MoF6/SiCl4/H2 thermal ALD of MoSi2 on Mo/Si-terminated tetragonal MoSi2(110), doses: 10 Pa for 2 s then 100 Pa for 10 s then 100 Pa for 10 s, with 5 s purges by a mean-field microkinetic model on r2SCAN+rVV10//rev-vdW-DF2 (worse than guessing on published processes) (remark: this model missed its lab check; saturation is unsure, as dense layers rebuild the surface; no growth of MoSi2; that may be false, as this functional puts deposition too far uphill) → net growth per cycle of molybdenum at a deposition temperature of 200 °C 0.00 atoms/nm², net growth per cycle of silicon at a deposition temperature of 200 °C 0.00 atoms/nm², net growth per cycle of molybdenum at a deposition temperature of 300 °C 0.00 atoms/nm², net growth per cycle of silicon at a deposition temperature of 300 °C 0.00 atoms/nm², net growth per cycle of molybdenum at a deposition temperature of 400 °C 0.00 atoms/nm², net growth per cycle of silicon at a deposition temperature of 400 °C 0.00 atoms/nm²